First-principles data

BiNi<sub>11</sub>Zr<sub>36</sub>N<sub>12</sub> in Pmm2
functional: r2SCAN
bulk modulus K: 161 GPa

Ti<sub>4</sub>Rb<sub>5</sub>O<sub>6</sub>F<sub>9</sub> in P6<sub>3</sub>/mmc
functional: HSE06
cell volume per atom: 14.6 Å^3/atom

RbFrS in P6<sub>3</sub>/mmc
functional: HSE06
theoretical smallest direct gap: 2.99 eV
theoretical fundamental gap including spin–orbit effects: 2.97 eV

U<sub>5</sub>Rb<sub>4</sub>O<sub>15</sub> in P4/mmm
functional: r2SCAN
largest site-resolved magnetic moment: 0.93 Bohr magnetons
saturation magnetization: 0.03 T